DFT results

LDA gives hexagonal ZrSc (space group #187) a repulsion by spin fluctuations μₛ of 0.77.

LDA gives Fe2Si3 (space group P-3m1) a repulsion by spin fluctuations μₛ of 0.38.